Computed values

DFT-HSE06 run on ordered In0.75Al0.25As in No. 215, iron interstitial, atomically ordered alloy (remark: a lower state may be missing; spin-orbit coupling matters here, and is left out; less sure for a partly filled d or f shell; this method missed its lab check) finished: (2+/1+) CTL above the VBM = 0.76 eV, (2+/1+) CTL below the CBM = 0.28 eV
HISS run on rutile GeO2, zinc substitutional on germanium, net magnetization 2 μB (q = 0), 1 μB (q = -1), metastable geometry for q = 0 (remark: this method missed its lab check) finished: acceptor ionization energy (0/1-) = 1.50 eV, (0/1-) CTL below the CBM = 3.54 eV
DFT-r2SCAN run on bixbyite O3Sc2, oxygen vacancy defect next to a zirconium substitutional on scandium, global-minimum configuration found for each charge state (remark: not checked against measurements) finished: acceptor ionization energy (0/1-) = 4.43 eV, pressure derivative of the (0/-1) level position above the valence-band maximum = 12 meV/GPa, pressure coefficient of the (0/-1) transition level relative to the conduction band, as depth below the CBM = -4 meV/GPa
DFT-HSE06 run on Co_Hf in free-standing monolayer 1T-HfSe2 (remark: such values missed their lab check) finished: (1-/2-) CTL above the VBM = 0.69 eV, (1-/2-) CTL below the CBM = 0.68 eV, defect level ε(-1/-2) with respect to the vacuum level = -5.45 eV
r2SCAN with HSE06 band edges run on cubic CaF2, niobium substitutional on calcium (remark: less sure for a partly filled d or f shell; the host's gap may be too narrow) finished: (2+/1+) CTL above the VBM = 4.43 eV, (2+/1+) CTL below the CBM = 5.02 eV, (1+/0) CTL above the VBM = 8.06 eV, donor ionization energy (1+/0) = 1.38 eV, acceptor ionization energy (0/1-) = 9.02 eV, (0/1-) CTL below the CBM = 0.42 eV
DD-r2SCAN run on baddeleyite (O2Zr), oxygen self-interstitial next to a titanium substitutional on zirconium, global-minimum configuration found for each charge state (remark: not checked against measurements) finished: (1+/0) CTL above the VBM = 1.65 eV, pressure derivative of the (+1/0) level position above the valence-band maximum = 8 meV/GPa, pressure coefficient of the (+1/0) transition level relative to the conduction band, as depth below the CBM = -6 meV/GPa
HISS run on diamond cubic Si in Fd-3m, Ge on Si's site next to interstitial N, net spin 0 μB at charge +1 and 1 μB at charge 0 (remark: this method missed its lab check) finished: (1+/0) CTL above the VBM = 0.68 eV, donor ionization energy (1+/0) = 0.74 eV
DD-RSH-CAM run on ordered GeSe0.25S0.75 in No. 2, chlorine substitutional on sulfur, ordered alloy, Wyckoff position 2i, coordinated by 3 Ge at an average distance of 2.44 Å (remark: this method missed its lab check) finished: (1+/1-) CTL above the VBM = 1.33 eV, (1+/1-) CTL below the CBM = 0.24 eV
DD-r2SCAN run on alpha-Al2O3, vanadium substitutional on aluminum, net spin moment: 2 μB for charge 0, 3 μB for charge -1 finished: acceptor ionization energy (0/1-) = 5.91 eV, (0/1-) CTL below the CBM = 4.24 eV
r2SCAN with HSE06 band edges run on ordered In0.25Al0.75P in No. 215, boron interstitial, atomically ordered alloy (remark: a lower state may be missing; a charge may not be stable; the host's gap may be too narrow) finished: (2+/1+) CTL above the VBM = 0.52 eV, (2+/1+) CTL below the CBM = 1.89 eV
DD-r2SCAN run on cuprite (Cu2O), nitrogen substitutional on oxygen next to a nitrogen substitutional on oxygen, global-minimum configuration found for each charge state (remark: the spin is unsure; not checked against measurements) finished: acceptor ionization energy (0/1-) = 0.51 eV, pressure derivative of the (0/-1) level position above the valence-band maximum = -3 meV/GPa, pressure coefficient of the (0/-1) transition level relative to the conduction band, as depth below the CBM = 24 meV/GPa
HISS run on β-N4Si3, hafnium substitutional on silicon next to a carbon substitutional on silicon, net spin moment: 0 μB for charge 0, 1 μB for charge -1 (remark: this method missed its lab check) finished: acceptor ionization energy (0/1-) = 3.94 eV, (0/1-) CTL below the CBM = 2.69 eV
DD-RSH-CAM run on ordered AlSb0.125As0.875 in No. 216, carbon substitutional on aluminum, site 16e of an ordered alloy, neighbours 3×As and 1×Sb, ⟨d⟩ = 2.49 Å (remark: this method missed its lab check) finished: (1+/0) CTL above the VBM = 1.24 eV, donor ionization energy (1+/0) = 0.55 eV, acceptor ionization energy (0/1-) = 1.63 eV, (0/1-) CTL below the CBM = 0.15 eV
DFT-r2SCAN run on GaInO4Zn in No. 10, oxygen self-interstitial next to a gallium-on-zinc antisite defect, ordered cation arrangement, net magnetization 1 μB (q = 0), 0 μB (q = -1) (remark: one charge is never the lowest (negative U); this method missed its lab check) finished: acceptor ionization energy (0/1-) = 0.90 eV, (0/1-) CTL below the CBM = 0.90 eV
DFT-r2SCAN run on monoclinic HfO2, nickel interstitial, net spin moment: 0 μB for charge +2, 1 μB for charge +1 (remark: this method missed its lab check) finished: (2+/1+) CTL above the VBM = 2.07 eV, (2+/1+) CTL below the CBM = 2.51 eV
DFT-HSE06 run on diamond (C), substitutional nitrogen next to substitutional magnesium, global-minimum configuration found for each charge state finished: (1+/0) CTL above the VBM = 1.31 eV, pressure derivative of the (+1/0) level position above the valence-band maximum = 0 meV/GPa, pressure coefficient of the (+1/0) transition level relative to the conduction band, as depth below the CBM = 5 meV/GPa
DD-RSH-CAM run on rhombohedral BaO3Ti, calcium substitutional on barium finished: (3+/0) CTL above the VBM = 1.43 eV, (3+/0) CTL below the CBM = 3.76 eV
DFT-r2SCAN run on BN in F-43m, Co on B's site, net spin 1 μB at charge +1 and 2 μB at charge 0 (remark: this method missed its lab check) finished: (1+/0) CTL above the VBM = 0.93 eV, donor ionization energy (1+/0) = 4.06 eV
G0W0 from r2SCAN + r2SCAN relaxation energies run on ordered Hf0.5Zr0.5O2 in No. 65, gold interstitial (remark: a lower state may be missing; spin-orbit coupling matters here, and is left out; less sure for a partly filled d or f shell; an unsure finite-size correction; the carriers may be the host's own; a charge may not be stable; the host's gap may be too narrow; not converged with the cell's size; not checked against measurements) finished: (5+/4+) CTL above the VBM = 0.74 eV
DFT-HSE06 run on GaN, hydrogen interstitial next to an iron substitutional on gallium, net magnetization 5 μB (q = +1), 4 μB (q = 0), metastable geometry for q = +1 finished: (1+/0) CTL above the VBM = 1.07 eV, donor ionization energy (1+/0) = 2.14 eV
DFT-HSE06 run on wurtzite ZnO in P63mc, Ir on Zn's site, in its lowest form at each charge (remark: not checked against measurements) finished: (2+/1+) CTL above the VBM = 1.50 eV, pressure derivative of the (+2/+1) level position above the valence-band maximum = -14 meV/GPa, pressure coefficient of the (+2/+1) transition level relative to the conduction band, as depth below the CBM = 30 meV/GPa
r2SCAN with HSE06 band edges run on luzonite Ga3AlAs4 in P-43m, interstitial F, an ordered alloy (remark: a lower state may be missing) finished: (1+/1-) CTL above the VBM = 0.17 eV, (1+/1-) CTL below the CBM = 1.51 eV
DFT-HSE06 run on MgZn3Se4 in P-43m, Ti on Zn's site, an ordered alloy (remark: less sure for a partly filled d or f shell; the host's gap may be too narrow; this method missed its lab check) finished: (2+/1+) CTL above the VBM = 0.40 eV, (2+/1+) CTL below the CBM = 2.24 eV, (1+/0) CTL above the VBM = 1.59 eV, donor ionization energy (1+/0) = 1.05 eV
DD-RSH-CAM run on ordered In0.25Al0.75As in No. 215, carbon substitutional on indium, atomically ordered alloy (remark: this method missed its lab check) finished: (1+/0) CTL above the VBM = 1.42 eV, donor ionization energy (1+/0) = 0.84 eV, acceptor ionization energy (0/1-) = 1.77 eV, (0/1-) CTL below the CBM = 0.49 eV
DFT-r2SCAN run on rutile O2Ti, rhenium substitutional on titanium, net spin moment: 0 μB for charge +3, 1 μB for charge +2 (remark: depends on the cell's size; this method missed its lab check) finished: (3+/2+) CTL above the VBM = 1.37 eV, (3+/2+) CTL below the CBM = 0.84 eV
DFT-r2SCAN run on bixbyite In2O3, palladium substitutional on indium, In site type: 6 × O at mean 2.18 Å, spin polarization 0 μB at q = +1 and 1 μB at q = 0 (remark: one charge would lose its carrier to a band; this method missed its lab check) finished: (1+/0) CTL above the VBM = 1.76 eV, donor ionization energy (1+/0) = -0.09 eV
rev-vdW-DF2 run on Al adatom on free-standing monolayer SnSe (puckered) (remark: a carrier spreads over the cell; one charge is never the lowest in HSE06 (negative U); its spin or shape changed in this method; such values missed their lab check) finished: (1+/0) CTL above the VBM = 0.82 eV, donor ionization energy (1+/0) = 0.19 eV, defect level ε(+1/0) with respect to the vacuum level = -3.72 eV, acceptor ionization energy (0/1-) = 1.07 eV, (0/1-) CTL below the CBM = -0.05 eV, defect level ε(0/-1) with respect to the vacuum level = -3.47 eV
r2SCAN+rVV10 run on vacancy of Pt beside an adatom of H in free-standing monolayer 1T-PtSe2 (remark: the same atoms are lower as another defect; such values missed their lab check) finished: (1+/0) CTL above the VBM = 0.63 eV, donor ionization energy (1+/0) = 0.94 eV, defect level ε(+1/0) with respect to the vacuum level = -5.32 eV
DD-PBE0 on r2SCAN geometries run on Au interstitial in a-SiO2, average of the lowest-energy sites of the cells (remark: not checked against measurements; a learned potential made the glass; charge or spin leaves the guest in some cells; an electronic state is unsure; this method may prefer other sites) finished: (3+/2+) CTL above the VBM = 0.45 eV
DD-r2SCAN run on beta-Ga2O3, gallium vacancy defect next to a sulfur substitutional on oxygen, with the Ga site 4-coordinated by O (⟨d⟩ = 1.84 Å) and the O site 3-coordinated by Ga (⟨d⟩ = 1.87 Å), net spin moment 0 μ_B at q = +1, 1 μ_B at q = 0 (remark: one charge is never the lowest (negative U); the same atoms are lower as another defect; it has rearranged away from the named sites) finished: (1+/0) CTL above the VBM = 4.39 eV, donor ionization energy (1+/0) = 1.15 eV
PBEsol on r2SCAN geometries run on Rh interstitial in a-Si4O5N2, average of the lowest-energy sites of the cells (remark: not checked against measurements; a learned potential made the glass; this method may prefer other sites; inside a band) finished: (2+/1+) CTL above the VBM = -0.12 eV
r2SCAN+rVV10 with spin–orbit coupling run on Al adatom on the S side of free-standing monolayer Janus 2H-MoSSe (remark: depends on the cell's size; a carrier spreads over the cell; such values missed their lab check) finished: (1+/0) CTL above the VBM = 1.19 eV, donor ionization energy (1+/0) = 0.41 eV, defect level ε(+1/0) with respect to the vacuum level = -4.62 eV